First-principles data

1. near-interfacial Sn-on-In defect (H added) in Al2O3 (amorphous) on In2O3(001) (bixbyite), 6.6 Å inside the bixbyite In2O3 layer, measured from interface 1: HSE06 (remark: one site in one model; shallow levels aren't counted) stable charge across the gap of bixbyite In2O3 2 e